Compound & Space group & Theory & Result \\
\hline
C8H16O4 & #79 & r²SCAN + SOC & hole-band spin splitting 0.00 meV; spin splitting Δ_CB 0.00 meV \\
AtBaBiSr & #160 & r²SCAN + SOC & hole-band spin splitting 0.00 meV; spin splitting Δ_CB 2 meV; linear spin-splitting coefficient of the conduction band 0.14 eV Å \\
rubidium lithium titanium selenide RbLiTiSe3 & #15 & r²SCAN + SOC & hole-band spin splitting 0.00 meV; linear spin-splitting coefficient for holes 0.00 eV Å; spin splitting Δ_CB 0.00 meV; linear spin-splitting coefficient of the conduction band 0.00 eV Å \\
MgRh2Se4 & Fd-3m & r²SCAN + SOC & hole-band spin splitting 0.00 meV; linear spin-splitting coefficient for holes 0.00 eV Å; spin splitting Δ_CB 0.00 meV; linear spin-splitting coefficient of the conduction band 0.00 eV Å \\
GaAl3N4 & Pm & r²SCAN + SOC & hole-band spin splitting 8 meV; linear spin-splitting coefficient for holes 0.24 eV Å; spin splitting Δ_CB 0.00 meV \\
Cs3TlW2S8 & P-3m1 & r²SCAN + SOC & hole-band spin splitting 0.00 meV; linear spin-splitting coefficient for holes 0.00 eV Å; spin splitting Δ_CB 0.00 meV; linear spin-splitting coefficient of the conduction band 0.00 eV Å \\
FrRb4I5 & R-3m & r²SCAN + SOC & hole-band spin splitting 0.00 meV; linear spin-splitting coefficient for holes 0.00 eV Å; spin splitting Δ_CB 0.00 meV; linear spin-splitting coefficient of the conduction band 0.00 eV Å \\
C10H12Br4O & #4 & r²SCAN + SOC & hole-band spin splitting 0.00 meV; spin splitting Δ_CB 4 meV \\